Computed values

crystal; symmetry; system; method; result
Ca2Ru2Si2B; C2/m; -; r2SCAN meta-GGA; "elastic constant (C44) 51.0 GPa; elastic constant (C55) 63.6 GPa; elastic constant (C66) 70.1 GPa; elastic constant (C15) -21.4 GPa; elastic constant (C25) 8.7 GPa; elastic constant (C35) 22.6 GPa"
Rb3SrCd2F9; P-3m1; -; r²SCAN with spin–orbit coupling; "valence spin splitting 0.00 meV; valence spin splitting coefficient α 0.00 eV Å; conduction spin splitting 0.00 meV; conduction spin splitting coefficient α 0.00 eV Å"
La2InSb; Cmcm; 121Sb Mössbauer parameters; r²SCAN+rVV10; "isomer shift against InSb (Sb) 1.08 mm/s; quadrupole coupling (Sb) 1.68 mm/s; field gradient Vzz (Sb) -3.84 ×10²¹ V/m²; field gradient's asymmetry (Sb) 0.10"
Cs2PuI2Br4; I4/mmm; -; r²SCAN+rVV10; volume 39.5 Å³/atom
Sn3SeS2; P-3m1; -; r²SCAN+rVV10; band centre from the Fermi level (filled shells, S 3p) -4.02 eV
Sr3Ga8; Immm; -; r2SCAN meta-GGA; volume 23.3 Å³/atom
AcGaRuO6; P-31c; -; r2SCAN meta-GGA; "electrons per atom (filled shells, Ac 5f) 0.4; band centre from the valence band top (filled shells, Ac 5f) -2.63 eV; electrons per atom (filled shells, Ru 4d) 5.4; band centre from the valence band top (filled shells, Ru 4d) -4.66 eV; electrons per atom (filled shells, O 2p) 4.7; band centre from the valence band top (filled shells, O 2p) -2.76 eV"
EuIBr; Pnma; -; r²SCAN+rVV10; magnetisation 0.85 T
ScMnRuH6; F-43m; -; HSE06 hybrid DFT; theoretical band gap 0.00 eV
W3MoSe4S4; P3m1; -; r²SCAN+rVV10; "field gradient Vzz (Mo) -5.92 ×10²¹ V/m²; field gradient's asymmetry (Mo) 0.00; quadrupole coupling size (Mo) 3.15 MHz; highest NQR line (Mo) 0.944 MHz"
Ni9Ga2S2; I-4m2; -; r2SCAN meta-GGA; volume 12.0 Å³/atom
In7IrVO8; F-43m; -; r2SCAN meta-GGA; formation energy -1.64 eV/atom
KLi2AcBi2; P-3m1; -; r²SCAN+rVV10; "mean Bader charge (K) 0.73 e; mean Bader charge (Li) 0.86 e; mean Bader charge (Ac) 1.69 e; mean Bader charge (Bi) -2.07 e"
Ca8Pd2In; C2/m; -; r2SCAN meta-GGA; "field gradient Vzz (Pd) -1.80 ×10²¹ V/m²; field gradient's asymmetry (Pd) 0.34; quadrupole coupling size (Pd) 28.7 MHz; highest NQR line (Pd) 8.43 MHz; field gradient Vzz (In) -1.26 ×10²¹ V/m²; field gradient's asymmetry (In) 0.96"
Zr3PtN; Cmcm; -; r2SCAN meta-GGA; "plasma frequency 3.43 eV; rms Fermi velocity 4.04 ×10⁵ m/s; resistivity times mean free path 17.4 ×10⁻¹⁶ Ω m²; lowest plasma frequency 3.09 eV; highest plasma frequency 3.83 eV; resistivity times mean free path along best axis 14.6 ×10⁻¹⁶ Ω m²"
NiS3O9; Cc; -; r²SCAN+U; "bulk over shear modulus 1.99; longitudinal sound speed 4.30 km/s; transverse sound speed 2.36 km/s; mean sound speed 2.63 km/s; Debye temperature 325 K; minimum lattice thermal conductivity 0.87 W/(m K)"
Ag3VS4; C2/c; -; r2SCAN meta-GGA; formation energy -0.43 eV/atom
KBa3RuO6; R-3c; -; r2SCAN meta-GGA; "energy above hull 0.0 meV/atom; cohesive energy 5.07 eV/atom; density 5.80 g/cm³"
KCrCl2F; P4/mmm; -; HSE06 hybrid DFT; theoretical least direct gap 2.95 eV
Hf2Cu2Sn; P4/mbm; -; r2SCAN meta-GGA; "states at the Fermi level per eV per atom of its element (Hf 5d) 0.55; states at the Fermi level per eV per atom of its element (Cu 3d) 0.088; states at the Fermi level per eV per atom of its element (Sn 5s) 0.009; states at the Fermi level per eV per atom of its element (Sn 5p) 0.070"
CaSnS2F; P4/nmm; -; r²SCAN+rVV10; "electrons per atom (filled shells, F 2p) 5.8; band centre from the Fermi level (filled shells, F 2p) -5.31 eV"
Ti2O3F; Pmn21; -; r²SCAN+U; formation energy -3.33 eV/atom
La4SbAsSe2; P2/m; 121Sb Mössbauer parameters; r²SCAN+rVV10; "isomer shift against InSb (Sb) 1.17 mm/s; quadrupole coupling (Sb) -0.70 mm/s; field gradient Vzz (Sb) 1.59 ×10²¹ V/m²; field gradient's asymmetry (Sb) 0.30"
ScCuAu2; Pmmn; -; r2SCAN meta-GGA; resistivity times mean free path along worst axis 17.0 ×10⁻¹⁶ Ω m²